DFT results

crystal, symmetry, system, method, remark, result
SbGaSe2Te, R3m, "sheet, 2 layers", PBEsol+D3, doubtful, workfunction 4.27 eV
monoclinic AlCuAg, C2/m, -, PET-OMat-S (machine-learned potential), -, shear modulus (VRH average) 37.72 GPa; Hill Young's modulus EH 100.8 GPa
orthorhombic CuPtAsS₂, Cmc2₁, "neutral sulfur vacancy (next to 1 As, 2 Cu and 1 Pt), vs. pure elements, 30 atoms/cell", PET-OMat-S (machine-learned potential), -, ΔEf 1.62 eV
rhombohedral NiCoSi₄, R3̄m, -, PET-OMat-S (machine-learned potential), -, cell volume per atom 13.0 Å³/atom